crystal, system, functional, remark, log10 of the bimolecular rate constant in cm³/(molecule·s) at 100 °C (high-pressure limit), log10 of the bimolecular rate constant in cm³/(molecule·s) at 200 °C (high-pressure limit), log10 of the bimolecular rate constant in cm³/(molecule·s) at 300 °C (high-pressure limit), log10 of the bimolecular rate constant in cm³/(molecule·s) at 400 °C (high-pressure limit)
gas-phase exchange Mo(CH2CHCH2)Cp(CO)2 + BCl3 = MoCpCl(CO)2 + BCl2CH2CHCH2, -, transition-state theory with Eckart tunneling on ωB97M-V//ωB97X-D3(BJ), not checked against measurements, -22.4, -20.9, -19.9, -19.2
the gas-phase protolysis Ta(NH2)Br4 + NH3 → Ta(NH2)2Br3 + HBr, -, transition-state theory with Eckart tunneling on PW6B95-D3(BJ)//ωB97X-D3(BJ), the same calculation in ωB97M-V missed its lab check on rates, -19.1, -17.9, -17.1, -16.6
gas-phase reaction of RhH(CO)3 with HF giving the oxidative-addition product RhH2F(CO)3, -, transition-state theory with Eckart tunneling on ωB97M-V//ωB97X-D3(BJ), this method missed its lab check on rates; may be far slower at low pressure, -31.7, -27.8, -25.2, -23.3
gas-phase oxidative addition MoHCp(CO)2 + CH3OH → MoH2(CH3O)Cp(CO)2, -, transition-state theory with Eckart tunneling on PBE0-D3(BJ)//ωB97X-D3(BJ), the same calculation in ωB97M-V missed its lab check on rates; may be far slower at low pressure, -16.3, -16.0, -15.7, -15.5
gas-phase silylation MoO2(acac)2 + SiH2Cl2 → MoO2(SiHCl2)(acac) + Hacac, "Hacac: acetylacetone (enol), acac: acetylacetonate", transition-state theory with Eckart tunneling on ωB97M-V//ωB97X-D3(BJ), not checked against measurements, -42.7, -37.0, -33.2, -30.5
"vapor-phase protonolysis of Al(CH3CH(CH3)O)(CH3)2 with CH3SH, yielding Al(CH3CH(CH3)O)(CH3S)(CH3) + CH4", -, transition-state theory with Eckart tunneling on ωB97M-V//ωB97X-D3(BJ), this method missed its lab check on rates, -19.8, -18.9, -18.3, -17.8
the gas-phase ligand exchange Mo(CH2CHCH2)4 + SiH3N(CH3)2 → Mo(CH2CHCH2)3(N(CH3)2) + SiH3CH2CHCH2, -, transition-state theory with Eckart tunneling on r²SCAN-D4//ωB97X-D3(BJ), "not checked against measurements; part of the path wasn't followed, so the barrier may be higher", -45.8, -39.5, -35.4, -32.5
the gas-phase ligand exchange AlH2(C2H5) + SiH4 → AlH3 + SiH3CH2CH3, -, transition-state theory with Eckart tunneling on CCSD(T)//ωB97X-D3(BJ), not checked against measurements, -27.2, -24.4, -22.5, -21.1